GeBi2SeTe3 [Imm2], at p = 3 GPa; PET-MAD-S 1.6 (machine-learned potential); volume 30.7 Å³ per atom
CsCu4Se3 [P4/mmm]; PET-OMAD-S (machine-learned potential); volume 20.2 Å³ per atom